{"formula": "ScPdSn", "sg": "#190", "xc": "r2SCAN meta-GGA", "density of states at the Fermi energy including spin-orbit interaction [per eV per atom]": 0.33}
{"formula": "La₂Au₃Al₄Sb", "sg": "#115", "xc": "r2SCAN meta-GGA", "density of states at the Fermi energy including spin-orbit interaction [per eV per atom]": 0.36}